Q: What does r²SCAN+rVV10 give for a surface Ti atom (bonded to 5 N, and to Cl of the adsorbate; 0.1 Å below the adsorbate-free surface's top heavy atom; one of 3 alike) beside the adsorbed product of the step AlCl3 → AlCl2* + Cl* on clean TiN(100) (coverage 0.86 per nm²) (remark: the product may have lower forms)?
A: The min. Ti-N bond distance is 2.05 Å, the max. Ti-N bond distance is 2.20 Å and the r(Ti_surf–Cl_ads) is 2.68 Å.